Formula, Case, Functional, Remark, Result
β-Si3N4(0001) surface terminated with 6.0 NH2 and 6.0 NH per nm², "band of the N-H stretch of weakly hydrogen-bonded NH2 bonded to Si (one mode per cell) at the reacting site after the step N-H* + HfI4 → N-HfI3* + HI, 1.5 nm² cell", PBEsol, not checked against measurements; the product may have lower forms, IR intensity per cell with the field normal to the surface 26 km/mol
non-crystalline Ga-Zn oxide of metal composition Ga:Zn = 5:1, "Ga atom (bonded to 4 O; 3.97 Å from the defect) at an O vacancy (charge +2; the missing O was bonded to 2 Ga and 1 Zn; nearest metals Zn at 2.1 Å, Ga at 2.4 Å, Ga at 2.6 Å, Ga at 2.9 Å and Ga at 3.2 Å)", LAK on r²SCAN geometries, such values missed their lab check; a learned potential made the glass, nuclear quadrupole coupling constant C_Q of ⁷¹Ga -21.4 MHz
"initially bare Mo(100), then modified (added N: 5.1 per nm²)", "recoil ejection of Mo from the surface, kick along the outward normal to the Mo atom, which has 9 Mo-Mo and 2 Mo-N bonds to the surface and lies 0.44 Å below the highest atom, 0.79 nm² cell at 0 K, one trajectory after a recoil of 7.589 eV", r²SCAN molecular dynamics, -, normal component of the Mo kinetic energy after 14.81 fs 6.25 eV; normal component of the Mo kinetic energy after 28.15 fs 4.87 eV; normal component of the Mo kinetic energy after 47.8 fs 3.16 eV; normal component of the Mo kinetic energy after 70.25 fs 1.83 eV; normal component of the Mo kinetic energy after 98.32 fs 1.07 eV; normal component of the Mo kinetic energy after 137.62 fs 0.61 eV
originally bare monoclinic ZrO2(-111) on which O has been replaced by 2 F at 0.8 per nm², "recoil ejection of F from the surface, kick along the outward normal to the F atom, which has 2 F-Zr bonds to the surface and lies 0.18 Å below the highest atom, 1.33 nm² cell at 0 K, one trajectory after a recoil of 8.194 eV", r²SCAN molecular dynamics, the fragment may still share charge with the slab where its flight was stopped, change in potential energy ΔU at t = 6.01 fs 0.88 eV; change in potential energy ΔU at t = 12.57 fs 2.33 eV; change in potential energy ΔU at t = 18.66 fs 3.38 eV; change in potential energy ΔU at t = 26.87 fs 4.35 eV; change in potential energy ΔU at t = 36.12 fs 5.06 eV; change in potential energy ΔU at t = 44.61 fs 5.48 eV